adsorbate-free Ru(0001), surface Ru atom (bonded to 9 Ru, and to Al and C of the adsorbate; 0.1 Å above the adsorbate-free surface's top heavy atom; one of 3 alike) beside intact adsorbed AlMe3, coverage 0.99 per nm² by r2SCAN ΔSCF on r2SCAN+rVV10 geometries (remark: its lab check passed, but had no case like this; at best metastable, as a reacted form is lower) -> Fermi-referenced Ru 3d5/2 XPS binding energy calibrated to a single measured peak 279.70 eV, XPS chemical shift of Ru 3d5/2 from the substrate component -0.30 eV, Ru 3d5/2 CLS in the initial-state approximation, relative to the substrate peak -0.28 eV, final-state relaxation term in BE(Ru 3d5/2) − BE(substrate Ru 3d5/2) -0.02 eV